First-principles data

Crystal  Space group  Case  Functional  Remark  Result
rutile GeO2  P42/mnm  Pd on Ge's site, in its lowest form at each charge  DD-r²SCAN  not checked against measurements  relaxation volume (charge 0) 3.6 Å³; slope of the formation energy with tensile biaxial strain in the (001) plane (charge 0) -40 meV/%; slope of the formation energy with tensile strain under uniaxial stress along [100] (charge 0) -10 meV/%
monoclinic HfO₂(010) between molybdenum(110) electrodes  -  Mo atom (bonded to 1 N at 2.08 Å and 9 Mo at 2.60 to 3.19 Å; bonded to the added N; in the electrode's outer plane) at N on O's site (1.4 Å outside the electrode's outer plane) in a stack  r²SCAN ΔSCF  atoms' shifts narrowly missed their lab check; one small model of the interface  core-level Mo 3d5/2 binding energy (from the Fermi level, calibrated to one measured line) 227.84 eV; core-level Mo 3d binding-energy shift (relative to the mean line inside the electrode without the defect) -0.30 eV
the reaction Ta(NH2)I3* + H* → Ta(NH2)I2* + HI* on N-terminated ε-TaN(10-11)  -  -  r²SCAN+rVV10//rev-vdW-DF2  this method puts whole depositions too far uphill  reaction energy (each species adsorbed separately) 2.18 eV
Ga_As defect near the Al₂O₃/In₀.₅Ga₀.₅As(001) interface with cation termination  -  cation-terminated In₀.₅Ga₀.₅As(001)/Al₂O₃, lower face, interface 2, 0.7 Å inside the In₀.₅Ga₀.₅As, 2 Ga + 2 In site coordination  TASK  one site in one model; a metastable level in HSE06; its depth differs with its charge; the same calculation in HSE06 missed its lab check  transition level above valence band of In0.5Ga0.5As (-1/-2) 0.69 eV
amorphous Ga-Zn oxide (Ga:Zn = 1:1)  -  O atom (bonded to 2 Ga and 2 Zn; 2.71 Å from the defect) at an O vacancy holding one H (charge -1; as H on metal; the missing O was bonded to 2 Ga and 1 Zn; nearest metals Zn at 1.7 Å, Ga at 1.7 Å, Ga at 2.1 Å, Zn at 3.4 Å and Ga at 3.5 Å)  LAK on r²SCAN geometries  such values missed their lab check; a learned potential made the glass; metals trap two of the electrons  quadrupole coupling C_Q of ¹⁷O -2.40 MHz
1.5% biaxially compressed SiO₂/Si(001)  -  Si atom (bonded to 1 H at 1.60 Å and 3 Si at 2.32 to 2.33 Å; bonded to the added H; 8.7 Å into the Si from the other interface) at interstitial H (charge +1; 8.1 Å into the Si from the interface) in a stack  HSE06 ΔSCF  atoms' shifts narrowly missed their lab check; one small model of the interface; the frozen core made Si's shifts 12% too large in test molecules  core-level Si 2p binding-energy shift (relative to the mean line inside the Si without the defect) 1.15 eV
2H-MoS2 (P63/mmc) with Ti on 12.5% of the Mo sites (2.3×10²¹ cm⁻³)  -  bulk layered crystal, periodic array of neutral dopants, at the undoped r2SCAN+rVV10 lattice, no spin-orbit coupling  LAK on r²SCAN+rVV10 geometries  not checked against measurements  energy of the conduction valley at K relative to the band edge (undoped host) 0.039 eV
Si on Ga's site with added H near the interface of pseudomorphic Al0.25Ga0.75N on GaN(0001)  -  at a depth of 3.6 Å in GaN, measured from interface 1 between its Ga face (0001) and Al₀.₂₅Ga₀.₇₅N  HSE06  one site in one model; shallow levels aren't counted; the passivant doesn't stay bonded at the defect  stable charge with the Fermi level at the VBM of GaN 2 e; stable charge with the Fermi level at the CBM of GaN 0.00 e
H/Ge(111) at a coverage of one H on every top-layer Ge atom  -  etch step Cl2(g) → Cl (on a further Ge) + Cl (on a further Ge), with the surface's Ge-Ge and Ge-Ge parted, and Ge-H formed (the first reaction of Cl2 near the Ge-Ge back bond of (*Ge)2GeCl2; once the site has reacted with 1 HCl), cell area 1.25 nm²  RPBE//r²SCAN+rVV10  not checked against measurements  adsorption energy before reaction (negative if bound) 0.20 eV; reaction energy (from the separated reactants to the product) -0.41 eV
4H-silicon carbide  -  P–vacancy defect pair (P_Si–V_Si), Si h site and Si k site, spin polarization 2 μB at q=+1, 3 μB at q=0, metastable atomic arrangement at q=+1  HISS  the same atoms are lower as another defect; may be a broken-symmetry spin state; the spin is unsure; such values missed their lab check  vertical emission energy if radiative (electron capture at charge +1) 2.17 eV; vertical photoionization energy (electron release from charge 0) 2.89 eV; vertical emission energy if radiative (hole capture at charge 0) 0.80 eV; vertical photoionization energy (hole release from charge +1) 1.51 eV
O_i near the SiO₂/Si₀.₅Ge₀.₅(001) interface, Si₀.₅Ge₀.₅ strained to Si  -  0.8 Å into the Si₀.₅Ge₀.₅ from interface 2, 2 Si neighbours at charge 0, 2 Si at charge -2  r²SCAN  one site in one model; one charge is only metastable; the defect moves or rebonds away from this site; not converged with the cell's size; its depth differs with its charge; the same calculation in HSE06 missed its lab check  transition level above valence band of Si0.5Ge0.5 (0/-1) 2.64 eV; transition level above valence band of Si0.5Ge0.5 (0/-2) 1.57 eV
wurtzite AlN co-doped with Mg (8.33% of cation sites) and Zr (8.33% of cation sites)  -  film orientation (0001), biaxial strain -1%, one Al₄₀Mg₄Zr₄N₄₈ SQS, switching path: uniform, via layered hexagonal  r²SCAN+rVV10  this method missed its lab check; real films switch at far lower fields  intrinsic coercive field from the path's steepest slope (forward) 33.4 MV/cm; intrinsic coercive field from the path's steepest slope (backward) 32.7 MV/cm
low-cristobalite SiO₂(101) (single-silanol coverage: 4.9 nm⁻²)  -  band of the umbrella of CH3 bonded to N (6 modes per cell) at the reacting site after the step Zn-O-H* + Hf(NMe2)4 → Zn-O-Hf(NMe2)3* + HNMe2 (earlier: ZnMe2 binds at O-H and loses Me as CH4, then H2O replaces the grafted group's Me with OH, releasing CH4), 1.6 nm² surface cell  r²SCAN+rVV10  such values missed their lab check in r2SCAN+rVV10; the product may have lower forms  harmonic wavenumber of the band's lowest mode 1426 cm-1; harmonic wavenumber of the band's highest mode 1458 cm-1
tantalum carbide (TaC)  Fm3̄m, cubic  freestanding nanowire (growth direction [111], diameter 0.43 nm), 10 atoms per unit cell, composition Ta₅C₅  r²SCAN  partly reconstructed from the ideal cut; magnetic here, unlike the bulk, perhaps spuriously; another spin state competes; a lower magnetic state may have been missed  largest atomic magnetic moment 0.08 μB; lowest atomic magnetic moment (negative if opposed to the largest) -0.08 μB; net sum of the atomic magnetic moments (per 10-atom cell) 0.00 μB
tungsten mononitride (WN)  Pm3̄m, cubic  La dopant on a W site, rich limits from the elemental reference phases or the onset of spontaneous vacancy formation, neglecting secondary compound phases  PBEsol on r²SCAN geometries  not checked against measurements  solution energy (W-rich, La from bulk La) 4.12 eV; solution energy (N-rich, La from bulk La) 3.03 eV
a-InGaZnO (In:Ga:Zn = 1:1:2)  -  Ga atom (bonded to 4 O; 3.72 Å from the defect) at interstitial H (charge -1; as H on metal; nearest metals Zn at 1.6 Å, Ga at 1.7 Å, Ga at 3.5 Å, In at 3.5 Å and In at 3.6 Å)  r²SCAN  not checked against measurements; a learned potential made the glass; usually not the lowest form at this charge; without the cell's charged background, about 0.2 eV higher per unit of positive charge; with the core hole its sign may differ  initial-state Ga 1s binding-energy shift (relative to its element's mean in the defect-free film) -0.20 eV; initial-state Ga 1s binding-energy shift (relative to the same atom without the defect) -0.20 eV
Ge–H bond-breaking reaction of Ge(GeH₃)(SiH₃)₂–H, a cluster model for SiGe, with HF₂⁻(aq)  -  microsolvated by 3 additional H2O, c(etchant) = 1 mol/L, direct path without an adduct  PBE0-D3(BJ)/SMD//B3LYP-D4  this method missed its lab check; the change with temperature is unreliable; ωB97M-V's barriers for Ge and SiGe are far above those from measured etch rates  log10 of the Eyring rate per bond in s⁻¹ (80 °C, 1 mol/L of etchant) -9.1
the aqueous cleavage of the Si-H bond of SiH(GeH3)(OH)-H (a cluster model of SiGe) by HF  -  3 further explicit waters, etchant at 1 mol/L, associative path  ωB97M-V/SMD//B3LYP-D4  this method missed its lab check  Gibbs energy barrier at 25 °C (largest rise from the reactants or any minimum reached first) 68.1 kJ/mol; log10 of the Eyring rate per bond in s⁻¹ (25 °C, 1 mol/L of etchant) 0.9; log10 of the second-order Eyring rate constant per bond in L mol⁻¹ s⁻¹ (25 °C, dilute limit) 0.9
H at a subsurface interstitial site of the Si/Ti-terminated Ti₅Si₃(0001) surface  -  H adlayer at 10.4 at./nm² (5 at./cell), most weakly held atom buried at its energetically preferred site 2.15–4.3 Å down, rest of the layer still on the surface  rev-vdW-DF2  -  height of H above the clean surface's top atoms -3.88 Å; distance from H to the nearest Ti 2.21 Å; distance from H to the nearest other H of the layer 4.40 Å; Bader charge of H -0.66 e
Ir  Fm-3m  cleavage through a sheet of Al on Ir sites in the (111) plane, 3.91 Al per nm² or 1 per 4 primitive cells of the plane, neutral cell, cut between atomic planes 2.22 Å apart  r²SCAN  not checked against measurements  relaxed work of separation (both faces together) 5.01 J/m²
O vacancy with added NH near the interface of SiO2 on the polar faces of GaN  -  0.7 Å from the Ga-face GaN (0001) interface (interface 1) into the amorphous SiO₂  HSE06  one site in one model  net spin moment (charge state +2) 0.00 μB
amorphous In-Ga-Zn oxide (In:Ga:Zn = 1:4:1)  -  Zn atom (bonded to 4 O; 3.20 Å from the defect) at an O vacancy holding two H (charge 0; as two H on metals; the missing O was bonded to 3 Ga; nearest metals Ga at 2.1 Å, Ga at 2.3 Å, Ga at 2.9 Å, Zn at 3.0 Å and Ga at 3.2 Å)  LAK on r²SCAN geometries  such values missed their lab check; a learned potential made the glass; includes a lasting rearrangement of the glass  quadrupole coupling C_Q of ⁶⁷Zn -19.4 MHz
PSG with a 1:8 P:Si atomic ratio (modeled as Si₃₂P₄O₇₄)  -  reaction P=O + H2 → P(H)-OH of one molecule with one P=O bond, at one 1.46 Å bond picked for a low transition state, with the attacked P bonded to 4 O, and the double bond's O to 1 P, with the molecule beside it, before it reacts  r²SCAN+rVV10  the glass is a bond-switching model  Bader charge of the attacked P 3.77 e; Bader charge of the double bond's O -1.48 e; Bader charge of the molecule's attacking H 0.07 e; Bader charge of the transferred H -0.07 e
m-phase HfO₂ (P21/c) containing magnesium at 6.25% and tungsten at 6.25% of all cations  -  0 GPa, Hf₂₈Mg₂W₂O₆₄ quasirandom supercell, single configuration  LDA  not checked against measurements  energy relative to the polar Pca21 phase -44.1 meV per formula unit